Computed values

With PBEsol, we obtain for rhombohedral Co<sub>3</sub>PtPd (R3m, #160) (spin-restricted) a density of states within about 0.4 eV of the Fermi level of 2.254 states/eV per atom.

With MACE-MPA-0 (machine-learned potential), we obtain for Ba2CdAs2 (Ibam) (+4.5% shear strain between [001] and [010]) an energy relative to the unstrained cell of 2.528 meV/atom and a shear stress of 0.539 GPa.

Calculations on rhombohedral AgCu (R-3m, #166) (uniaxial strain ε = -1.5% along [0001]) with r2SCAN yield a density of states within about 0.2 eV of the Fermi level of 0.273 states/eV per atom, a mean Fermi velocity of 12.80 10⁵ m/s, an energy relative to the unstrained cell of 1.744 meV/atom and a uniaxial stress, positive in tension of -2.452 GPa.

Calculations on tetragonal Sc<sub>2</sub>PdCu<sub>2</sub> (I4/mmm, #139) with HSE06 yield a density of states within about 0.2 eV of the Fermi level of 0.397 states/eV per atom.

With r2SCAN, we obtain for tetragonal MnAl (P4/mmm, #123) (uniaxial strain ε = -2.25% along [001]) a net magnetic moment of 1.3 μB/atom.

With HSE06, we obtain for Ta4CoFe3 (P4/mmm) a density of states within about 0.2 eV of the Fermi level of 0.507 states/eV per atom, a spin polarisation near the Fermi level of 71.61 % and a largest spin moment on one atom of 2.349 μB.

Calculations on Y3ScO6 (R3) (-0.8% uniaxial strain along [0001]) with r2SCAN+D3(BJ)-ATM yield a mean electron effective mass of 0.74 m_e.

With SevenNet-0 (machine-learned potential), we obtain for rhombohedral ScCuOSe (R-3m, #166) a shear modulus (Hill average) of 39.32 GPa, a Young's modulus (Hill average) of 105.6 GPa, an elastic constant C11 of 146.0 GPa, an elastic constant C12 of 90.29 GPa, an elastic constant C13 of 87.08 GPa and an elastic constant C33 of 194.3 GPa.

Calculations on MnCo7 (Fm-3m) (+1% biaxial strain in the (110) plane) with PBEsol (remark: doubtful) yield a spin polarisation near the Fermi level of -32.38 % and a mean in-plane stress, positive in tension of 3.614 GPa.

With HSE12s, we obtain for cubic USn<sub>3</sub> (Pm-3m, #221) (remark: not the ground state) a density of states within about 0.2 eV of the Fermi level of 0.481 states/eV per atom.

Calculations on tetragonal Mg<sub>2</sub>ZnO<sub>3</sub> (I4/mmm, #139) (biaxial ε<sub>∥</sub> = +0.5%, (100) plane) with HSE06@PBE yield a theoretical band gap of 4.3 eV.

With PBEsol, we obtain for Pd6NiBi (P4/mmm) a density of states within about 0.2 eV of the Fermi level of 1.432 states/eV per atom, a spin polarisation near the Fermi level of -41.71 %, a shear modulus (Hill average) of 41.28 GPa, a Young's modulus (Hill average) of 114.7 GPa, an elastic constant C11 of 210.8 GPa and an elastic constant C12 of 154.4 GPa.

With PET-OMat-S (machine-learned potential), we obtain for tetragonal MnPt<sub>6</sub>Ni (P4/mmm, #123) a lowest optical phonon at the zone centre (negative if imaginary) of 69.95 cm⁻¹.

With r2SCAN, we obtain for Cd2Zn3Ga3 (R32) (+3% biaxial strain in the (0001) plane, other dimensions held) (remark: doubtful) a density of states within about 0.2 eV of the Fermi level of 0.337 states/eV per atom.

With r2SCAN, we obtain for monoclinic MgSn<sub>2</sub>Se<sub>3</sub> (C2/m, #12) (chemically ordered, C2/m) a formation energy of -0.7 eV/atom.

With r2SCAN+rVV10, we obtain for monoclinic PtVMoS<sub>6</sub> (Cm, #8) (at the lattice parameters of PtVMoSe<sub>6</sub>) a mean distance to the nearest neighbour of 2.384 Å and a mean distance from the S site to its 3 nearest neighbours of 2.428 Å.